Simulation summary

Crystal	Symmetry	System	Method	Remark	Result
amorphous 2:3:1 indium-gallium-zinc oxide	-	O atom (neighbours Zn at 1.96 Å (which has 4 O), In at 2.02 Å (4 O), In at 2.08 Å (5 O)), quenched, defect-free, sample ID 7, 1 eV broadening applied, energy calibrant: measured ZnO peak	LAK with a full core hole on r2SCAN geometries	not checked against measurements; a learned potential made the glass	maximum cross-section σ_max of the 1st of 5 O K-edge absorption peaks 0.94 Mb; maximum cross-section σ_max of O K-edge absorption peak 2 of 5 0.74 Mb; O K-edge absorption cross section at the 3rd of 5 peaks 0.74 Mb; O K-edge absorption cross section at the 4th of 5 peaks 0.57 Mb; O K-edge absorption cross section at the 5th of 5 peaks 0.38 Mb
amorphous Al2O3 film on amorphous InGaZn4O7	-	O atom (bonded to 1 H at 1.00 Å, 1 Al at 1.91 Å and 2 Zn at 2.02 Å; bonded to the added H; 0.5 Å into the amorphous InGaZn4O7 from the interface) at W on Zn's site with added H (charge +5; 1.9 Å into the amorphous InGaZn4O7 from the interface) in a stack	r2SCAN ΔSCF on HSE06 geometries	atoms' shifts narrowly missed their lab check; one small model of the interface; includes a wider rearrangement of the stack; an unsure alignment	O 1s BE shift (reference: mean peak position inside the amorphous InGaZn4O7, defect absent) 2.22 eV
In2O3 with an amorphous structure	-	O atom (bonded to 3 In; 2.68 Å from the defect) at an O vacancy holding one H (charge +1; as H on metal; the missing O was bonded to 4 In; nearest metals In at 2.3 Å, In at 2.4 Å, In at 2.5 Å, In at 2.6 Å and In at 3.5 Å)	r²SCAN	not checked against measurements; a learned potential made the glass; without the cell's charged background, about 0.2 eV higher per unit of positive charge; with the core hole its sign may differ	initial-state oxygen 1s core-electron binding energy minus its mean value in the film without defects -0.28 eV; O 1s BE shift (initial state only, same atom, defective minus pristine) 0.18 eV
o-phase Hf0.5Zr0.5O2 with W(001) top and bottom electrodes	-	O atom (bonded to 2 Hf at 2.09 to 2.10 Å and 2 Zr at 2.16 to 2.49 Å; 2.4 Å from the defect's centre; 3.5 Å into the orthorhombic Hf0.5Zr0.5O2 from the electrode's outer plane that the polarization points towards) at an O vacancy (4.1 Å into the orthorhombic Hf0.5Zr0.5O2 from the electrode's outer plane that the polarization points towards) in a stack	LAK ΔSCF on r2SCAN geometries	atoms' shifts narrowly missed their lab check; one small model of the interface; the shift's zero is unsure by a few tenths of an eV	O 1s BE shift with respect to the mean pristine orthorhombic Hf0.5Zr0.5O2 line between 3 and 5.5 Å from the metal 0.20 eV
Pca2₁ Hf0.5Zr0.5O2 with 12.5% La on cation sites, compensated by vacancies on 3.12% of O sites	-	lattice-matched to the polar phase's (111) plane under +2% biaxial strain, own minimum-energy orientation, cation disorder from a single Hf14Zr14La4O62 SQS	r2SCAN+rVV10	the best-oriented polar phase is strongly distorted	mean La charge state from Bader partitioning, positive for electron loss 2.16 e; mean Hf charge state from Bader partitioning, positive for electron loss 2.73 e; mean Zr charge state from Bader partitioning, positive for electron loss 2.67 e; mean O charge state from Bader partitioning, positive for electron loss -1.36 e
orthorhombic TiSi2	Cmcm, #63	interstitial Co diffusion, a < c < b	r²SCAN	-	Q_B(Co, TS) from Bader charge analysis -1.34 e; transition-state cobalt magnetic moment 0 Bohr magnetons; defect relaxation volume in the saddle-point configuration 20.4 Å3; nearest cobalt-titanium distance at the transition state 2.02 angstrom; nearest cobalt-silicon distance at the transition state 2.06 angstrom
Ge-I	-	Al-Al pair (AlGe–AlGe), spin magnetic moments of 1 and 0 μB in charge states -1 and -2, respectively	HSE06 + one-dimensional multiphonon theory	the pair isn't bound at some charges; such values missed their lab check badly, and real capture can be far faster	direct MPE electron capture cross section at 300 K (initial charge -1) 3.6e-18 cm²; direct MPE electron capture cross section at 150 K (initial charge -1) 2.3e-19 cm²; direct MPE electron capture cross section at 450 K (initial charge -1) 1.2e-17 cm²; direct multiphonon electron capture coefficient at 300 K for the defect in charge state -1 9.1e-11 cm³/s; activation energy of the electron capture cross-section near 300 K, charge state -1 0.09 eV
gaseous Ir(C5Me5)(C2H4)2	-	name: bis(ethylene)(pentamethylcyclopentadienyl)iridium	G0W0@ωB97X-D3(BJ)//ωB97X-D3(BJ)	not checked against measurements	binding energy of occupied level 13, counted from the highest, with levels of like energy grouped 13.4 eV; binding energy of occupied level 14, counted from the highest, with levels of like energy grouped 14.0 eV; binding energy of occupied level 15, counted from the highest, with levels of like energy grouped 14.6 eV; binding energy of occupied level 16, counted from the highest, with levels of like energy grouped 14.8 eV; binding energy of occupied level 17, counted from the highest, with levels of like energy grouped 15.0 eV; binding energy of occupied level 18, counted from the highest, with levels of like energy grouped 15.7 eV
monoclinic ZrO2	-	Ta-Ga pair (TaZr–GaZr), charge +1, spin 1/2, about C1 symmetry, nucleus: Zr with 7 O at 2.04 to 2.30 Å, 2.3 Å from the atom with the most spin	DD-PBE0 on HSE06 geometries	a lower, rearranged state exists; the isotropic part lacks core polarization	b(⁹¹Zr) (axial hf coupling, A∥ = a + 2b) 0.56 MHz
the reaction CH3NH2* → CH3NH* + H* on Al-terminated Ni2Al3(10-11)	-	-	harmonic transition-state theory on r2SCAN+rVV10//rev-vdW-DF2	the same calculation in rev-vdW-DF2 missed its lab check on barriers	200 °C forward rate constant, log10(k/s⁻¹) 5.2; 300 °C forward rate constant, log10(k/s⁻¹) 6.5; 400 °C forward rate constant, log10(k/s⁻¹) 7.5; 300 °C reverse rate constant per site at unit coverages, log10(k/s⁻¹) -2.0; log10 of the reaction probability per gas-surface collision at 300 °C 0.0
homogeneous gas-phase protolytic reaction between Ti(OH)3F and H2O producing Ti(OH)4 and HF	-	-	PW6B95-D3(BJ)//ωB97X-D3(BJ)	the same calculation in ωB97M-V missed its lab check on transition metals' reaction enthalpies	enthalpy change of the reaction at 298 K 52.7 kJ mol⁻¹
aqueous conversion of [In(C6H5N3)2(H2O)4]³⁺ (octahedral, singlet, ligand bound by 2 ring N, protonated at ring N ×2) to [In(C6H5N3)2(H2O)5]³⁺ (pentagonal bipyramidal, singlet, ligand bound by 2 ring N, protonated at ring N ×2)	-	balanced by liquid water; ligand, in any protonation state: benzotriazole	PBE0-D3(BJ)/SMD//B3LYP-D4 with no outer waters	not checked against measurements	standard-state Gibbs free energy change (25 °C) 25.7 kJ mol⁻¹